Calculated properties

* gas-phase dissociative ionization e⁻ + W(CO)5(py) → W(CO)4(py)⁺ + CO + 2 e⁻, py: pyridine: r2SCAN-D4//ωB97X-D3(BJ) (remark: not checked against measurements) thermodynamic energy threshold E_thr at 0 K 9.15 eV
* HCOOH(ads) → COOH(ads) + H(ads) on Rh(211) at a CH2CHCH2 precoverage of 2.8 nm⁻², surface cell area 1.07 nm²: harmonic transition-state theory on RPBE//rev-vdW-DF2 (remark: the layer rearranges into a higher form than its reference, and a lower one may exist; any barrier to entering the layer is left out) log10 of the reactive sticking coefficient at 300 °C, neglecting site blocking by the layer -10.5
* monoclinic Ga2O3, (F_O–Ti_Ga) defect complex, charge state +1, S = 1/2, at the O site coordinated by 3 Ga (mean bond length 1.91 Å) and the Ga site coordinated by 6 O (mean bond length 2.00 Å), approximately C1 symmetry: HSE net spin magnetization summed over all F sites 0.02 electrons, net spin magnetization summed over all Ga sites 0.02 electrons, net spin magnetization summed over all O sites 0.06 electrons, net spin magnetization summed over all Ti sites 0.91 electrons
* alpha-NbO2, N_i center, at the chemical-potential limit giving the lowest formation energy, Δμ(N) = -1.32 eV (elemental reference): r2SCAN with HSE06 band edges (remark: a lower state may be missing; not checked against measurements) formation energy at the VBM for charge state -3 5.92 eV
* NbC (Fm-3m), Cd diffusion by exchange with a vacancy, replacing carbon, with a carbon-site vacancy as its partner: r²SCAN (remark: not checked against measurements) binding energy of the solute–vacancy pair (positive values mean binding) -0.01 eV
* gaseous YCl3(py), name: trichloro(pyridine)yttrium: ωB97X-D3(BJ) maximum Cl-Y-N angle 100 degrees
* wurtzite AlN, (Li_Al–Y_Al) defect complex, charge -1, spin 1/2, about Cs symmetry, nucleus: Al with 4 N at 1.84 to 1.91 Å, 4.67 Å from the atom with the most spin, mean of 2 alike: HSE (remark: the isotropic part lacks core polarization) ²⁷Al principal hyperfine constant Aii (smallest in magnitude) 0.61 MHz, principal ²⁷Al hyperfine coupling of second-largest magnitude 0.77 MHz, principal ²⁷Al hyperfine coupling of largest magnitude 3.60 MHz
* cleavage of the Si–N bond of the silicon nitride cluster model SiF3-NHSiH3 by HF in aqueous solution, explicit solvation by 2 further H2O, 1 mol dm⁻³ etchant, by an associative mechanism: ωB97M-V/C-PCM//B3LYP-D4 (remark: this method missed its lab check) Gibbs free energy of the product complex relative to the separated reactants at 25 °C -55.5 kJ/mol
* the gas-phase reaction Hf(CH3)2Cp2 + HOSiH2OSiH2OH → Hf(OSiH2OSiH2OH)(CH3)Cp2 + CH4, path: direct proton transfer from the second OH; second reactant: a molecular model of a pair of neighbouring silanols; surface modeled: silica: ωB97M-V//ωB97X-D3(BJ) (remark: not checked against measurements) ΔH‡ (298 K, singlet path, vs. separated reactants) 5.6 kJ/mol
* a single Zn adatom at a B step (with a triangular microfacet) of Ti(0001): GGA-PBEsol minimum Ti distance at the step's foot 2.67 Å, Hirshfeld spin moment, absolute value, at the step's foot 0.00 μ_B
* amorphous gallium zinc oxide with an atomic Ga:Zn ratio of 1:1, 16 non-hydroxyl O atoms (those within 4 Å of the defect) at an O vacancy holding two H (charge +2; as one H on metal and a hydroxyl; the missing O was bonded to 2 Ga and 1 Zn; nearest metals Ga at 1.9 Å, Ga at 1.9 Å, Ga at 3.5 Å, Zn at 3.8 Å and Ga at 3.8 Å): r²SCAN (remark: not checked against measurements; a learned potential made the glass; includes a lasting rearrangement of the glass; without the cell's charged background, about 0.2 eV higher per unit of positive charge) average initial-state O 1s core-level binding energy shift relative to the same atoms in the defect-free structure 0.16 eV
* amorphous indium gallium oxide with an atomic In:Ga ratio of 1:1, O atom (bonded to 1 In and 2 Ga; 3.61 Å from the defect) at interstitial H (charge +1; as a hydroxyl; nearest metals Ga at 2.4 Å, Ga at 2.5 Å, Ga at 2.5 Å, Ga at 2.6 Å and In at 3.2 Å): r²SCAN (remark: not checked against measurements; a learned potential made the glass; without the cell's charged background, about 0.2 eV higher per unit of positive charge; with the core hole its sign may differ) initial-state O 1s core-level shift (CLS) from the mean O binding energy in the defect-free film 0.34 eV, initial-state O 1s core-level binding energy shift relative to the same atom in the defect-free structure 0.19 eV
* otherwise H-covered Si(111), band of the bend of SiH bonded to three Si (2 modes per cell) at the reacting site after the step SiH2Cl2(g) → SiH2Cl* + Cl* (at two neighbouring top atoms (bare Si and bare Si)), 1.2 nm² cell: r2SCAN+rVV10 (remark: the product may have lower forms) position of the band's lowest-lying mode in the harmonic approximation 621 cm⁻¹, harmonic vibrational frequency of the band's highest mode 631 cm⁻¹
* amorphous Ga-Zn oxide (Ga:Zn = 5:1), Zn atom (bonded to 4 O; 3.79 Å from the defect) at an O vacancy holding one H (charge +1; as H on metal; the missing O was bonded to 2 Ga and 1 Zn; nearest metals Ga at 1.8 Å, Ga at 2.2 Å, Zn at 2.4 Å, Ga at 2.9 Å and Ga at 3.1 Å): LAK on r2SCAN geometries (remark: such values missed their lab check; a learned potential made the glass) electric quadrupole interaction constant C_Q(⁶⁷Zn) -20.1 MHz
* pristine (-111) facet of m-ZrO2, C atom (bonded to H and 2 C, and to Zr of the surface; one of 3 alike) of intact adsorbed MgCp2, adsorbed at a surface density of 0.75 × 10¹⁴ per cm²: r2SCAN on r2SCAN+rVV10 geometries (remark: partly dissociated, with a bond stretched by over 18%) Bader charge on C in the ground state -0.23 e, final-state Bader charge of C, including the core-hole charge -1.31 e, increase in the adsorbate's Bader electron population with the core hole (an overestimate of the charge transfer) 0.21, initial-state C 1s CLS range over like atoms (max − min) 0.24 eV
* gaseous SnH2I, name: dihydridoiodotin: binary-encounter-Bethe (BEB) theory on G0W0 levels//ωB97X-D3(BJ) (remark: not checked against measurements) electron-impact TICS at 70 eV 10.8 Å², electron-impact TICS at 100 eV 9.69 Å², electron-impact TICS at 200 eV 6.87 Å², electron-impact TICS at 500 eV 3.69 Å², electron-impact TICS at 1000 eV 2.16 Å²
* hydroxylated TiO2 (anatase) (001), 4.7 terminal OH/nm^2, reaction O-Ti(NMe2)3* → O-Ti(NMe2)(NMeCH2)* + HNMe2 (hydrogen transfer between ligands; following O-H* + Ti(NMe2)4 → O-Ti(NMe2)3* + HNMe2; the grafted Ti is bonded to one O of the surface), 1.28 nm² surface cell: transition-state theory on rev-vdW-DF2//r2SCAN+rVV10 (remark: not checked against measurements; the products lie above the transition state; the starting surface has a lower form) log k (base 10, s⁻¹), 100 °C -7.4, log k (base 10, s⁻¹), 200 °C -3.3, log k (base 10, s⁻¹), 300 °C -0.5, log k (base 10, s⁻¹), 400 °C 1.4
* gas-phase adduct of In(CH3O)2Cl with CH3OH preceding protonolysis to In(CH3O)3 and HCl, singlet state: ωB97X-D3(BJ) r_In–Cl (bond cleaved in the reaction) 2.32 Å, MBO(In–Cl) for the bond broken during the reaction 0.97, r_H–O (bond cleaved in the reaction) 0.97 Å, MBO(H–O) for the bond broken during the reaction 0.91, In–O distance (bond formed in the reaction) 2.26 Å, MBO of the In–O bond that forms in the reaction 0.35
* gas-phase dissociative electron attachment e⁻ + SnCl2(NMe2) → SnCl2 + NMe2⁻: CCSD(T)//ωB97X-D3(BJ) (remark: not checked against measurements) thermodynamic energy threshold E_thr at 0 K 0.54 eV
* gas-phase dissociation Ru(CO)(tBu-dad)⁻ → Ru(CO) + tBu-dad⁻, tBu-dad: 1,4-di-tert-butyl-1,4-diazabutadiene: ωB97M-V//ωB97X-D3(BJ) (remark: not checked against measurements) energy of dissociation at 0 K 3.23 eV
* gaseous CoCp(OH2), name: aqua(cyclopentadienyl)cobalt: binary-encounter-Bethe (BEB) theory on G0W0 levels//ωB97X-D3(BJ) (remark: not checked against measurements) electron-impact TICS at 8 eV 0.529 Å², electron-impact TICS at 10 eV 1.66 Å², electron-impact TICS at 12 eV 2.77 Å², electron-impact TICS at 15 eV 5.03 Å², electron-impact TICS at 20 eV 8.88 Å², electron-impact TICS at 30 eV 14.6 Å²
* reaction Zr(CH3CH(CH2)CH3)I3* + H* → ZrI3* + CH3CH(CH3)CH3* on Al-terminated D023-ZrAl3(110): RPBE//rev-vdW-DF2 activation energy relative to the separately adsorbed reactants 0.52 eV
* amorphous 3:2:1 indium-gallium-zinc oxide, H atom (of a hydroxyl; nearest O at 0.973 and 2.23 Å; its O has Ga at 1.93 Å (which has 4 O), In at 2.33 Å (6 O), In at 2.60 Å (6 O)) at interstitial H (charge +1; as a hydroxyl; nearest metals Ga at 2.4 Å, Zn at 2.7 Å, In at 2.7 Å, Ga at 2.8 Å and In at 3.2 Å): HSE06 on r2SCAN geometries (remark: such values missed their lab check, which had only other elements; a learned potential made the glass) ²H NMR quadrupolar coupling parameter C_Q 0.279 MHz, asymmetry ηQ of the quadrupole coupling tensor 0.04
* RuOF4* → RuF4* + O* on Ru(0001) precovered with 13.8 Al/nm², surface cell area 1.02 nm²: optB88-vdW//rev-vdW-DF2 (remark: the same calculation in rev-vdW-DF2 missed its lab check on clean surfaces' barriers; no saddle, as the path falls straight to the products; further bonds break past the saddle; the top lies below the separated reactants or products) E_max of the proposed path vs. gas-phase reactant -8.16 eV
* Al3O3N in the amorphous state, reaction Al-N + H2 → Al-H + H-N of one molecule with one Al-N bond, local geometry of one 2.04 Å bond selected for an energetically low transition state: target Al linked to 1 O and 3 N, outgoing N to 4 Al with back bonds at 107°, 110° and 112° to the reacting bond: transition-state theory on r2SCAN+rVV10 (remark: not checked against measurements; a learned potential made the glass; other bonds change too; no tunnelling or back reaction) log₁₀ A (pre-exponential factor A in s⁻¹, with zero-point correction, 25 °C) 12.3, log₁₀ A (pre-exponential factor A in s⁻¹, with zero-point correction, 400 °C) 12.4, log₁₀ A (pre-exponential factor A in s⁻¹, with zero-point correction, 900 °C) 12.4
* wurtzite ZnO (P6_3mc), potassium dopant on a zinc site, charge 0, spin 1/2, about Cs symmetry, nucleus: Zn with 4 O at 1.94 to 2.07 Å, 2.07 Å from the atom with the most spin: HSE (remark: the isotropic part lacks core polarization) a_iso(⁶⁷Zn) -12.1 MHz, axial component (A∥ − A_iso)/2 of the ⁶⁷Zn hyperfine tensor 1.59 MHz
* niobium at the coincidence-lattice interface of copper (111) with the nitrogen-terminated (111) face of TiN, areal solute density 1/0.66 nm⁻², commensurate 4:3 surface cells, θ = 30°, ε(TiN) = -2.4%, -2.4%: r²SCAN (remark: not checked against measurements; an idealized interface, with no sites tried inside the TiN; may depend strongly on the coverage; the two sides sheared, so it depends on the coverage) solute segregation energy to the free TiN fracture surface relative to a substitutional site in bulk Cu (negative if bound) -3.62 eV
* amorphous 1:3:2 indium-gallium-zinc oxide, Ga atom (bonded to 4 O at 1.82 to 1.86 Å) (the 2nd highest in coupling of 3 such), quenched sample no. 8, free of defects: LAK on r2SCAN geometries (remark: such values missed their lab check; a learned potential made the glass; the sign means little, as η is near 1) nuclear quadrupole coupling constant C_Q of ⁷¹Ga 13.4 MHz
* reaction MoH2(EtCp)2* → MoH2(cyclo[C(CHCH3)CHCHCHCH])(EtCp)* + H* on Mo(110) precovered with 9.1 O per nm², surface cell area 1.75 nm²: harmonic transition-state theory on optB88-vdW//rev-vdW-DF2 (remark: the same calculation in rev-vdW-DF2 missed its lab check on clean surfaces' barriers; an adsorbate's ring lies on the surface, and has nearly left its metal; may be too fast, as any rise to the separated fragments isn't counted) log10 kf(200 °C) in s⁻¹ 8.4, log10 kf(300 °C) in s⁻¹ 9.0, log10 kf(400 °C) in s⁻¹ 9.4
* the product complex of the gas-phase ligand exchange SnCl4 + Ga(CH3)3 → Sn(CH3)Cl3 + Ga(CH3)2Cl, singlet: r2SCAN-D4//ωB97X-D3(BJ) (remark: not checked against measurements) ΔH(298 K) relative to separated reactants -129.1 kJ/mol
* cubic SrTiO3, Y_Ti center, chemical potentials referenced to the elemental phases: HSE (remark: a hybrid suits this metal reservoir poorly; not checked against measurements) formation energy at the VBM for charge state +1 2.32 eV
* ferroelectric orthorhombic (Pca2_1) Hf0.5Zr0.5O2(001) sandwiched between RuAl(110) electrodes under short-circuit conditions, 8 cation planes thick, ordered alloy, CsCl-type RuAl strained to fit the film, abrupt single-domain model, polarization counted from cubic fluorite, with 1/2 O removed and 1/2 F added for each outermost cation at its top interface, at the bottom electrode: PBEsol with a finer k-mesh on r2SCAN+rVV10 geometries (remark: the same calculation in r2SCAN+rVV10 missed its lab check; includes any change in the interface's bonding) Φn(P away from electrode) − Φn(P toward electrode) -0.03 eV